Calculated properties

LDA gives ordered CdS0.25Te0.75 in Amm2 (remark: doubtful: it includes the strain energy of another functional's geometry) a formation energy of -0.35 eV per atom.
LDA gives NbSi3CGe3 in Amm2 (remark: doubtful: it includes the strain energy of another functional's geometry) a formation energy of 0.22 eV per atom.